{"formula": "Ti5Mn4Pt", "sg": "P4/mmm", "xc": "DFT-r2SCAN", "principal EFG component Vzz at the Pt site [×10²¹ V/m²]": -20.7, "quadrupole asymmetry parameter for platinum": 0.00}
{"formula": "BiAu2Dy5", "sg": "I4/mcm, No. 140", "xc": "DFT-r2SCAN", "principal EFG component Vzz at the Au site [×10²¹ V/m²]": -17.4, "quadrupole asymmetry parameter for gold": 0.65, "magnitude of CQ(Au) [MHz]": 230, "highest NQR transition frequency for Au [MHz]": 123}
{"formula": "InIr2Mg2", "sg": "Immm, No. 71", "xc": "DFT-r2SCAN", "principal EFG component Vzz at the Ir site [×10²¹ V/m²]": -28.1, "quadrupole asymmetry parameter for iridium": 0.32}
{"formula": "IrCoLa2O6", "sg": "P21/c, No. 14", "xc": "r2SCAN+U", "principal EFG component Vzz at the Ir site [×10²¹ V/m²]": -29.0, "quadrupole asymmetry parameter for iridium": 0.50, "magnitude of CQ(Ir) [MHz]": 572, "highest NQR transition frequency for Ir [MHz]": 298}